DD-r2SCAN gives Tc on the Hf site in monoclinic hafnium oxide (spin-polarized, total moment 1 μB at charge state -2 and 0 μB at charge state -3) (remark: one charge is never the lowest (negative U); a lower electronic state was found; the host also self-traps holes; such values missed their lab check) a vertical emission energy if radiative (hole capture at charge -3) of 4.42 eV.